Calculated properties

At the r²SCAN+rVV10 level, Y2P in R-3m shows a mean Bader effective charge Q_B of Y of 1.11 e and a mean Bader effective charge Q_B of P of -2.22 e. According to DFT-r2SCAN, Y2Rh in Pnma has a resistivity × MFP, worst axis of 36.3 ×10⁻¹⁶ Ω m². At the DFT-r2SCAN level, La5Rh2Ag2 in Cmce shows a plasma energy of 2.30 eV, a root-mean-square Fermi velocity of 2.23 ×10⁵ m/s, a resistivity–mean free path product (ρλ) of 23.4 ×10⁻¹⁶ Ω m², an ω_p,min of 1.90 eV, a plasma frequency along the direction where it is highest of 2.80 eV and a ρ × λ (best axis) of 17.5 ×10⁻¹⁶ Ω m². At the r²SCAN+rVV10 level, Bi4Te3S3 in R3m shows a mean Bader effective charge Q_B of Bi of 1.04 e, a mean Bader effective charge Q_B of Te of -0.43 e and a mean Bader effective charge Q_B of S of -0.96 e. According to DFT-r2SCAN, Ca8MgN4 in I4/m has a plasma energy of 2.20 eV, a root-mean-square Fermi velocity of 4.40 ×10⁵ m/s, a resistivity–mean free path product (ρλ) of 47.4 ×10⁻¹⁶ Ω m², an ω_p,min of 0.54 eV, a plasma frequency along the direction where it is highest of 3.74 eV and a ρ × λ (best axis) of 16.7 ×10⁻¹⁶ Ω m². According to DFT-r2SCAN, Sr2Ni3AgSb4 in P-4m2 has a Sr 4d contribution to N(E_F) in states per eV per Sr atom of 0.24, a Ni 3d contribution to N(E_F) in states per eV per Ni atom of 0.63, an Ag 4d contribution to N(E_F) in states per eV per Ag atom of 0.077, a Sb 5s contribution to N(E_F) in states per eV per Sb atom of 0.040 and a Sb 5p contribution to N(E_F) in states per eV per Sb atom of 0.38. According to r²SCAN with spin–orbit coupling, C16H16O14U in P-1 has a valence-band spin splitting of 0.00 meV, a k-linear spin-splitting coefficient of the valence band of 0.00 eV Å, a magnitude of the conduction-band spin splitting of 0.00 meV and a coefficient α of the linear-in-k spin splitting in the conduction band of 0.00 eV Å. According to DFT-HSE06, HfRh6Sn in P4/mmm has a calculated band gap of 0.00 eV.